1. clean (110)-oriented RuAl surface, surface Ru atom (bonded to H, 6 Al and 4 Ru; level with the adsorbate-free surface's top heavy atom; one of 2 alike) beside reacted SiH4 (split into SiH2 (on Ru) and 2 × H (on Ru)), adsorption density 1.00 nm⁻²: r²SCAN ΔSCF on r²SCAN+rVV10 geometries (remark: its lab check passed, but had no case like this; its calibration, in a metal, may not carry over; other products may be lower) EB(Ru 3d5/2) (EF = 0, calibrated to one experimental line) 278.66 eV
2. O(2×2)/Ru(0001) surface with hcp-site O at 1/4 ML coverage, surface Ru atom (bonded to O and 9 Ru, and to Sn of the adsorbate; 1.1 Å below the adsorbate-free surface's top heavy atom; one of 2 alike) beside reacted Sn(NMe2)4 (split into C6H18N3Sn (on Ru) and C2H6N (on Ru)), adsorption density 0.99 nm⁻²: PBEsol ΔSCF on r²SCAN+rVV10 geometries (remark: its lab check passed, but had no case like this; other products may be lower) EB(Ru 3d5/2) (EF = 0, calibrated to one experimental line) 279.95 eV, Ru 3d5/2 relative binding energy (substrate line set to zero) -0.04 eV